We ran DFT-r2SCAN on (Zn, Si)-codoped w-AlN with Zn on 8.33% and Si on 8.33% of cation sites ((0001) film at 0% biaxial strain, one quasi-random Al40Zn4Si4N48 cell, uniform polarization reversal through the layered hexagonal structure) (remark: the same calculation in r2SCAN+rVV10 missed its lab check; real films switch at far lower fields) and found that its intrinsic coercive field from the path's steepest slope (forward) is 39.1 MV/cm and its intrinsic coercive field from the path's steepest slope (backward) is 39.9 MV/cm.
When rock salt Al0.75Sc0.25N with Y on 2.08% of the cation sites (stress-free, one quasi-random Al35Sc12YN48 cell) is calculated with r2SCAN+rVV10, the volume per cation site is 18.43 Å³.
When the reaction O-Hf(C5H5)(NMe2)2* + H2O → O-Hf(C5H5)(NMe2)(OH)* + HNMe2 (co-reactant's ligand exchange; following O-H* + HfCp(NMe2)3 → O-Hf(C5H5)(NMe2)2* + HNMe2; the grafted Hf is bonded to two O of the surface) on hydroxylated (-111) surface of monoclinic HfO₂, bearing 2.3 terminal and 2.3 bridging OH groups per square nanometre (1.31 nm² cell) is calculated with transition-state theory on r2SCAN+rVV10 (remark: this method missed its lab check on barriers; a higher saddle may lie on the way; the barrier may be largely the molecule's release from another site), the log10 of the rate of crossing the barrier in s⁻¹ (from the gas at 1 Torr, per free site, 300 °C) is -5.1, the log10 of the rate of crossing the barrier in s⁻¹ (from the gas at 1 Torr, per free site, 400 °C) is -4.1, the log10 of the rate constant of crossing the barrier in s⁻¹ (from the adsorbed state, 100 °C) is -14.5, the log10 of the rate constant of crossing the barrier in s⁻¹ (from the adsorbed state, 200 °C) is -8.8, the log10 of the rate constant of crossing the barrier in s⁻¹ (from the adsorbed state, 300 °C) is -5.1 and the log10 of the rate constant of crossing the barrier in s⁻¹ (from the adsorbed state, 400 °C) is -2.4.
When an O atom (bonded to 2 In and 1 Ga; 2.78 Å from the defect) at interstitial H (charge +1; as a hydroxyl; nearest metals Ga at 2.3 Å, Zn at 2.5 Å, In at 2.7 Å, Ga at 2.7 Å and Zn at 2.8 Å) in a-In–Ga–Zn–O with cation ratio In:Ga:Zn = 2:1:1 is calculated with DFT-r2SCAN (remark: not checked against measurements; a learned potential made the glass; without the cell's charged background, about 0.2 eV higher per unit of positive charge; with the core hole its sign may differ), the initial-state O 1s binding-energy shift (relative to its element's mean in the defect-free film) is 0.33 eV and the initial-state O 1s binding-energy shift (relative to the same atom without the defect) is 0.08 eV.
We ran r2SCAN+rVV10//rev-vdW-DF2 on the reaction Cu(CH3C(O)CHC(CH2)O)(acac)* → Cu(acac)* + CH3C(O)CHC(CH2)O* on Al-terminated θ-CuAl2(001) (acac: acetylacetonate) (remark: the same calculation in rev-vdW-DF2 missed its lab check; the surface itself rearranges; a bond is so stretched that an adsorbate may be little more than its pieces) and found that its activation barrier from the adsorbed reactant is 0.52 eV.
When gaseous Ir(EtCp)(C2H4) (name: (ethylcyclopentadienyl)(ethylene)iridium) is calculated with B2GP-PLYP-D3(BJ)//ωB97X-D3(BJ) (remark: not checked against measurements), the vertical ionization energy is 7.03 eV, the adiabatic ionization energy is 6.67 eV, the vertical electron affinity is 0.56 eV, the adiabatic electron affinity is 0.79 eV and the anion vertical detachment energy is 1.11 eV.
When a Pbcn Hf₀.₅Zr₀.₅O₂ (111) slab in vacuum (5 cation layers) (indexed on a 4.9 × 5.7 × 5.2 Å cell, Hf and Zr in alternate planes, at +3% biaxial strain, bare) is calculated with r2SCAN+rVV10 (remark: not checked against measurements; it may have no barrier to the lower form; only metastable), the surface stress along the cell's 7.40 Å edge (positive if tensile) is 0.95 N/m, the surface stress perpendicular to the cell's 7.40 Å edge (positive if tensile) is 0.88 N/m and the magnitude of the shear surface stress along the cell's 7.40 Å edge is 0.60 N/m.
When the vacancy-hydrogen pair (V_O–Hᵢ) in m-ZrO₂ (in its lowest form at each charge) is calculated with DFT-HSE06 (remark: not checked against measurements), the relaxation volume (charge -2, Fermi level at the valence band top) is 1.7 Å³ and the relaxation volume (charge -2, Fermi level at the conduction band bottom) is 2.9 Å³.
When one H2O molecule in methyl-terminated OSG (SiCOH) with Me/Si = 1.0 (Si₂₂C₂₂O₃₃H₆₆ cell) (at one cell's bottleneck, centred 1.9 Å from the nearest atom of the undisturbed glass, closest contact H to H 1.97 Å) is calculated with transition-state theory on r2SCAN+rVV10 (remark: not checked against measurements; the glass is a bond-switching model; a lower path may be missing; uncertain by an order of magnitude or more; a real film may be far more permeable), the log10 of the permeability in mol/(m s Pa) (that cell's, dilute gas, 200 °C) is -12.7 and the log10 of the permeability in mol/(m s Pa) (that cell's, dilute gas, 400 °C) is -13.1.
We ran detailed balance with unit sticking on r2SCAN+rVV10//rev-vdW-DF2 on adsorbed cyclic CH(SiCl₃)CHCHCHCH on the Si-terminated RhSi(011) surface (MnP structure type, lattice parameters b < a < c) (remark: the same calculation in rev-vdW-DF2 missed its lab check on binding energies) and found that its log10 of the desorption rate constant in s⁻¹ (200 °C) is -0.9, its log10 of the desorption rate constant in s⁻¹ (300 °C) is 2.6 and its log10 of the desorption rate constant in s⁻¹ (400 °C) is 5.1.
When gaseous Ni(EtCp)F (name: (ethylcyclopentadienyl)fluoronickel) is calculated with ωB97M-V//ωB97X-D3(BJ) (remark: not checked against measurements; the double hybrid and the other functionals disagree), the vertical electron affinity is 0.96 eV, the adiabatic electron affinity is 1.20 eV and the anion vertical detachment energy is 1.81 eV.
When SiO₂ [P3₁21, trigonal] (α-quartz structure, in tension along [2-1-13], other stresses relaxed) is calculated with DFT-PBEsol (remark: the same calculation in r2SCAN missed its lab check; the indices depend on the axes' setting, which may be turned 180° about c from the usual one; the crystal gives way abruptly), the ideal tensile strength (first peak of the true stress) is 44.8 GPa.
When an O atom (bonded to 2 Si at 1.63 to 1.65 Å with an angle of 132°; 3.3 Å from the defect's centre; 1.8 Å into the amorphous SiO2 from the interface) at an O vacancy (charge 0; 0.3 Å into the Si0.75Ge0.25 from the interface) in a stack of film of SiO₂ on (001) Si₀.₇₅Ge₀.₂₅ fully strained to Si is calculated with PBEsol ΔSCF on HSE06 geometries (remark: atoms' shifts narrowly missed their lab check; one small model of the interface; the alloy is an ordered stand-in), the core-level O 1s binding-energy shift (relative to the mean line inside the amorphous SiO2 without the defect) is -0.77 eV, the initial-state part of the O 1s shift (relative to the mean line inside the amorphous SiO2 without the defect) is 0.08 eV and the final-state (screening) part of the O 1s shift (relative to the mean line inside the amorphous SiO2 without the defect) is -0.85 eV.
When the ligand transfer F* + Al(CH3)3 → CH3* + AlF(CH3)2, which hands CH3 to the added Zr atom (originally bonded to 6 F) on β-ZrF4(100) with one added ZrF4 unit (1.54 nm² cell) is calculated with r2SCAN+rVV10 (remark: not checked against measurements; the product has a lower form), the reaction energy (from the separated reactants to the separated products) is 0.83 eV and the desorption energy of the gaseous product is 2.48 eV.
We ran LC-ωPBE-D3(BJ)/SMD//B3LYP-D4 on the aqueous cleavage of the Si-N bond of Si(NH2)3-N(SiH3)2 (a cluster model of silicon nitride) by water (helped by HF) (3 further explicit waters, etchant at 1 mol/L, associative path) (remark: this method missed its lab check; the change with temperature is unreliable; probably overstates the barrier, as another protonated group would leave first; ωB97M-V's Si-N barriers are far below those from measured etch rates) and found that its log10 of the Eyring rate per bond in s⁻¹ (80 °C, 1 mol/L of etchant) is -0.3.
When the reaction O-H* + Ru(EtCp)2 → O-Ru(EtCp)* + EtCpH (Ru(EtCp)2 = bis(ethylcyclopentadienyl)ruthenium) on NH₂/OH/NH-terminated amorphous Si₂N₂O (1.7, 3.4 and 3.4 groups/nm², respectively) (1.18 nm² cell) is calculated with rev-vdW-DF2//r2SCAN+rVV10 (remark: r2SCAN+rVV10 missed its lab check on barriers; its edge-sharing tetrahedra may be unusually reactive; one patch of a glass that a learned potential made; the slab has a lower form), the activation barrier (from the adsorbed state) is 2.02 eV and the transition-state energy (relative to the separated reactants) is 1.18 eV.